Computed values

At the transition-state theory on RPBE//r2SCAN+rVV10 level, the reaction Sn-O-H* + SiCl4 → Sn-O-SiCl3* + HCl (next cycle's ligand exchange; following O-H* + SnCl4 → O-SnCl3* + HCl and then O-SnCl3* + H2O → O-SnCl2(OH)* + HCl and then O-SnCl2(OH)* + H2O → O-SnCl(OH)2* + HCl and then O-SnCl(OH)2* + H2O → O-Sn(OH)3* + HCl; the grafted Sn is bonded to one O and one OH of the surface) on α-cristobalite SiO2(101) with 4.9 single silanols per nm² (1.63 nm² cell) (remark: r2SCAN+rVV10 missed its lab check on barriers; a higher saddle may lie on the way; the starting surface has a lower form) shows a base-10 logarithm of the forward reaction rate (s⁻¹ per vacant site) for the gaseous reactant at 1 Torr and 100 °C of -12.9, a base-10 logarithm of the forward reaction rate (s⁻¹ per vacant site) for the gaseous reactant at 1 Torr and 200 °C of -10.1, a base-10 logarithm of the forward reaction rate (s⁻¹ per vacant site) for the gaseous reactant at 1 Torr and 300 °C of -8.2 and a base-10 logarithm of the forward reaction rate (s⁻¹ per vacant site) for the gaseous reactant at 1 Torr and 400 °C of -6.9.